Simulation summary

r2SCAN gives Gd5 In3 O1 (001) (I4/mcm) (a half-occupied layer of Gd termination above InO and, on the other side, a half-occupied layer of Gd termination above GdIn2) a mean surface energy of 1.26 J/m² and a mean tensile surface stress averaged over directions of 0.2 N/m. HSE06 predicts that the (02-21) surface of Co3Sb4O6F6 (R3) (ending in half a plane of O2F2 over 2 Sb, from the bulk band edges) has an ionization potential of 6.8 eV. r²SCAN+rVV10 gives Hg2 Se3 Zn1 (110) (Cc) (Se termination above Hg and, on the other side, Hg termination above Se and Zn) a mean surface energy of 0.49 J/m² and a mean tensile surface stress averaged over directions of 0.0 N/m. r²SCAN+U gives Ni2 O7 Sc2 (110) (Fd-3m) (a half-occupied layer of O termination above a half-occupied layer of NiSc, a half-occupied layer of O and NiScO3) a surface energy of 1.7 J/m². r²SCAN with HSE06 band edges predicts that Au on Ba's site in BaSr4Au2O8 (I4/mmm) (in the growth that favours it most) (remark: further charges may be stable) has a formation energy with Fermi level at valence band top (charge +1) of 1.13 eV, a formation energy with Fermi level at valence band top (charge 0) of 2.49 eV and a formation energy with Fermi level at valence band top (charge -1) of 3.95 eV. r2SCAN gives hexagonal perovskite Ba5Nb4O15 (01-11) (Ba termination above O, from the bulk band edges) an ionization potential of 4.9 eV. r2SCAN predicts that a random alloy of TaIr0.75Co2.25 (Pm-3m) has a mean nearest neighbour distances (Ta–Ir) of 2.66 Å, a mean nearest neighbour distances (Ta–Co) of 2.62 Å, a mean nearest neighbour distances (Ir–Ir) of 2.70 Å, a mean nearest neighbour distances (Ir–Co) of 2.64 Å and a mean nearest neighbour distances (Co–Co) of 2.61 Å. HSE06 predicts that Al on Zr's site next to Sc on Hf's site in HfZrO4 (Pc) (an ordered alloy) (remark: the host may rearrange around Al_Zr–Sc_Hf(0); Al_Zr–Sc_Hf can rearrange into a lower defect) has a binding energy (positive if they attract) (Al_Zr(0) + Sc_Hf(0) → Al_Zr–Sc_Hf(0)) of 1.20 eV. HSE06 predicts that a vanadium-on-Mg substitution in Al1 La3 Mg1 S7 (P6_3) has a transition level above valence band (+2/+1) of 0.15 eV, a transition level below conduction band (+2/+1) of 3.22 eV, a transition level above valence band (+1/0) of 1.27 eV and a transition level below conduction band (+1/0) of 2.10 eV. r²SCAN+rVV10 gives the (010) surface of CdZn2Se3 (Cc) (ending in CdZnSe over Se, from the bulk band edges) an electron affinity of 4.4 eV. r2SCAN predicts that B2 TbZn (111) (a half-occupied layer of Zn termination above Tb) has an outer atoms move out from slab middle (Zn) of -0.36 Å. HSE06 gives As3 Ge2 Mg2 P1 (110) (C2) (a half-occupied layer of As termination above Mg, from the bulk band edges) an electron affinity of 3.2 eV. r2SCAN gives the (0001) surface of Fe2Co2Ge (R-3m) (ending in Ge over Co) a work function of 5.0 eV. r2SCAN predicts that the (010) surface of zinc selenite (ZnSeO3) (Pbca) (O termination above Se, from the bulk band edges) has an electron affinity of 2.0 eV. r2SCAN gives Ga7BN8 (Cm) a nearest neighbours (B–N) of 1.64 Å and a nearest neighbours (Ga–N) of 1.89 Å. HSE06 predicts that Zr hopping between interstitial positions in hafnium dioxide (HfO2) (P2_1/c) (monoclinic, q = +4) has a migration barrier (along [1 0 0]) of 2.29 eV.